Computed values

Calculations on interstitial Re in diamond cubic Si (in its lowest form at each charge) with HSE06 yield a ΔE^f (q = 0, hydrostatic, ΔV/V0 = -1.5%) of 2 meV, a ΔE^f (q = 0, hydrostatic, ΔV/V0 = +1.5%) of 0 meV, a change in defect formation energy at -2% biaxial strain in the (001) plane for charge state 0 of -12 meV, a change in defect formation energy at +2% biaxial strain in the (001) plane for charge state 0 of -7 meV, a change in defect formation energy at -1% strain under uniaxial stress along [110], charge state 0 of -4 meV and a change in defect formation energy at +1% strain under uniaxial stress along [110], charge state 0 of -4 meV.
With HSE06, we obtain for Ga (Cmce) (r2SCAN structure, axes a < c < b) a ballistic-limit conductance per cross-sectional area, current crossing the (001) plane of 0.344 ×10¹⁵ S/m², a ballistic-limit conductance per cross-sectional area, current crossing the (100) plane of 0.562 ×10¹⁵ S/m², a ballistic-limit conductance per cross-sectional area, current crossing the (010) plane of 0.179 ×10¹⁵ S/m², a ballistic-limit conductance per cross-sectional area, current crossing the (110) plane of 0.504 ×10¹⁵ S/m², a ballistic-limit conductance per cross-sectional area, current crossing the (101) plane of 0.474 ×10¹⁵ S/m² and a ballistic-limit conductance per cross-sectional area, current crossing the (011) plane of 0.308 ×10¹⁵ S/m².
With r2SCAN, we obtain for the Σ57 (774)[1-10] symmetric tilt grain boundary in bcc Ta (remark: this method missed its lab check) a specific grain boundary energy of 1.483 J m⁻² and a Vxs/A of 0.13 angstrom.
With RPBE//rev-vdW-DF2, we obtain for the reaction TiBr2* + H* → TiBr* + HBr* on Si-terminated C54-TiSi2(111) an energy barrier measured from the isolated adsorbed reactants of 1.10 eV.
With TASK, we obtain for oxygen vacancy near the a-HfO₂/a-InGaZn₄O₇ interface (2.7 Å into the amorphous InGaZn4O7 from interface 1, at a site bonded to 1 Ga + 3 Zn) (remark: one site in one model; shallow levels aren't counted; includes a wider rearrangement of the stack; a lower structure may be missing) a stable charge state at the a-InGaZn₄O₇ VBM of 2 e and a most stable charge state when EF lies at the CBM of a-InGaZn₄O₇ of 0.00 e.
With r²SCAN with HSE06 band edges, we obtain for interstitial B in tetragonal perovskite BaTiO₃ (with the pure elements as reservoirs) (remark: the perfect host is probably unstable at 0 K; a lower state may be missing; not checked against measurements) a formation energy with the Fermi level at midgap of -2.31 eV and a most stable charge state with the Fermi level at midgap of 3 e.
With r²SCAN+rVV10, we obtain for adsorbed B₂H₆ on β-Si₃N₄(0001) with surface densities of 6.0 nm⁻² OH and 6.0 nm⁻² NH (coverage 0.67 per nm², intact) (remark: the surface is metastable, as it has a lower form) a distortion energy of the surface on adsorption of 0.01 eV, an adsorbate deformation energy of 0.00 eV, an interaction energy between the deformed adsorbate and the deformed surface of -0.31 eV and a non-local dispersion part of the adsorption energy of -0.17 eV.
With r²SCAN+rVV10//rev-vdW-DF2, we obtain for the elementary step CF₃CHO* + * → CF₃CO* + H* on Ir(211) (remark: the same calculation in rev-vdW-DF2 missed its lab check) an ETS − EIS, with the adsorbed reactant as initial state of 0.20 eV and an ETS relative to the gas-phase reactant of -2.02 eV.
Calculations on bare Ni(100) following sulfur adsorption, 8.3 × 10¹⁴ cm⁻² S added (0.96 nm² cell) with r²SCAN+rVV10 yield a mean net atomic charge (Bader) of added S with 4 Ni neighbors of -0.47 e and a mean S-Ni bond distance for added S coordinated to 4 Ni of 2.180 angstrom.
With ωB97M-V//PBE0-D3(BJ), we obtain for the gas-phase reaction Cu(NEtMe) → Cu(NHMe) + C2H4 (remark: not checked against measurements; the program warned about an electronic state) a Δ‡H at 298 K (one step) of 232.7 kJ mol⁻¹, a Gibbs activation energy of the one-step reaction at 298 K and 1 bar of 234 kJ mol⁻¹, a Gibbs activation energy of the one-step reaction at 500 K and 1 bar of 235 kJ mol⁻¹ and a Gibbs activation energy of the one-step reaction at 700 K and 1 bar of 236 kJ mol⁻¹.
With r²SCAN + spin-orbit coupling, we obtain for Li₂RhGa (F4̄3m, No. 216) (remark: not checked against measurements) a ρ₀λ product (constant mean free path approximation) of 9.60 ×10⁻¹⁶ Ω m².
Calculations on tetragonal (P42/nmc) ZrO2 with Ba on 3.12% of the cation sites and compensating vacancies on 1.56% of the O sites (clamped to the polar phase's (001) plane at 0% biaxial strain, in its own lowest orientation, one quasi-random Zr31BaO63 cell) with PBEsol (remark: not checked against measurements; the tetragonal cell is distorted, and is tetragonal only on average; the atoms moved further after the cell was relaxed, which leaves some stress) yield a ⟨ε∞⟩ of 5.47.
With r²SCAN+rVV10, we obtain for initially unpassivated, dimerized germanium (100) in the buckled p(2×2) structure, after adsorbing 1.6 oxygen atoms per nm² (1.28 nm² cell) (remark: a rebuilt layer, which a real surface needn't reach; from a provisional projection) a pre-modification mean ICOHP of the Ge-Ge back bonds that survive, at surface Ge that becomes bonded to 2 added O of -4.93 eV and a final-state average ICOHP of the unbroken back bonds to Ge of surface Ge atoms having 2 added O neighbors of -4.90 eV.
With r2SCAN, we obtain for an O atom (bonded to 3 In and 1 Zn; 2.73 Å from the defect) at an O vacancy holding one H (charge -1; as H on metal; the missing O was bonded to 1 In, 1 Ga and 1 Zn; nearest metals In at 1.7 Å, Ga at 1.8 Å, Zn at 2.1 Å, Zn at 2.8 Å and Ga at 3.1 Å) in a-InGaZnO₄ (cooling rate 3 K/ps) (remark: such values missed their lab check; a learned potential made the glass; metals trap two of the electrons, and in HSE06 such forms are almost never as stable as charge +1) a ¹⁷O quadrupole coupling C_Q (eQV_zz/h) of 1.94 MHz and an EFG asymmetry parameter η of 0.55.
With LAK on r²SCAN geometries, we obtain for an O atom (bonded to 2 In and 2 Zn; 2.90 Å from the defect) at an O vacancy (charge 0; the missing O was bonded to 3 In; nearest metals In at 1.8 Å, In at 1.9 Å, In at 2.7 Å, Zn at 3.0 Å and Zn at 3.3 Å) in amorphous In-Zn-O with In:Zn = 1:1 (remark: such values missed their lab check; a learned potential made the glass) a ¹⁷O quadrupole coupling C_Q (eQV_zz/h) of 2.23 MHz.
Calculations on the fcc Al Σ5(210)[001] symmetric tilt grain boundary with substitutional Pb (one Pb atom per 0.18 nm² of boundary, pulled along its normal at 0 K with the lateral lattice held, 32-site bicrystal 4.0 Å across at its narrowest with boundaries 15 Å apart, strain counted from the clean bicrystal's length, tension positive) with r2SCAN yield a normal stress under 16.5% tensile strain of 5.0 GPa, a normal stress under 17.25% tensile strain of 5.2 GPa and a normal stress under 18% tensile strain of 3.7 GPa.